Crystal  Space group  Case  Theory  net spin magnetization summed over all C sites [electrons]  net spin magnetization summed over all P sites [electrons]  net spin magnetization summed over all Sc sites [electrons]  net spin magnetization summed over all Si sites [electrons]
4H-SiC  P63mc  P on C's site next to Sc on Si's site, 4H polytype, charge +1, spin 1/2, on the quasi-cubic site of C and the quasi-cubic site of Si, about Cs symmetry  r2SCAN on HSE06 geometries  0.86  0.01  0.09  0.04